Calculated properties

## VGe₂ (No. 139)
SCAN results
remark: doubtful: it includes the strain energy of another functional's geometry
energy of formation: -0.20 eV per atom

## VMo₂Se₆ (No. 162)
rVV10 results
energy of formation: -0.46 eV per atom

## SrAg₂SnS₄ (No. 23)
PET-OMAD-S+D3(BJ) (machine-learned potential) results
energy of formation: -0.83 eV per atom

## ordered W₀.₅Mo₀.₅STe (No. 160)
LDA results
remark: doubtful: it includes the strain energy of another functional's geometry
energy of formation: -0.59 eV per atom

## Sn₂C₇Si (No. 8)
N12 results
remark: doubtful: it includes the strain energy of another functional's geometry
energy of formation: 0.92 eV per atom

## argyrodite Li₆PSe₅Cl
r²SCAN results
energy of formation: -1.10 eV per atom

## NbHf₂Se₂Te₄ (No. 156)
optPBE-vdW results
energy of formation: -0.68 eV per atom

## NiPdSe₂ (No. 58)
MACE-MPA-0 (machine-learned potential) results
energy of formation: -0.25 eV per atom

## Fe₃CuPtNi₇ (No. 47)
vdW-DF2 results
remark: doubtful: it includes the strain energy of another functional's geometry
energy of formation: 0.01 eV per atom

## CaAgO₂ (No. 123)
SevenNet-l3i5 (machine-learned potential) results
energy of formation: -1.51 eV per atom

## Au₃Ge (No. 139)
GGA-PBEsol results
energy of formation: 0.04 eV per atom

## ordered In₀.₂Al₀.₄Ga₀.₄Sb₀.₆As₀.₄ (No. 8)
r²SCAN results
energy of formation: -0.32 eV per atom